When Co1 K1 Ni1 Te2 (No. 119) is calculated with r2SCAN+rVV10, the ρ is 5.77 g/cm^3, the formation energy with respect to competing phases is 95 meV atom⁻¹, the crystal binding energy relative to isolated atoms is 3.56 eV/atom and the density of states at the Fermi level is 0.45 per eV per atom.
When Cu3 O5 Sn1 (No. 1) is calculated with r2SCAN+rVV10, the ρ is 6.67 g/cm^3, the formation energy with respect to competing phases is 97 meV atom⁻¹ and the crystal binding energy relative to isolated atoms is 4.43 eV/atom.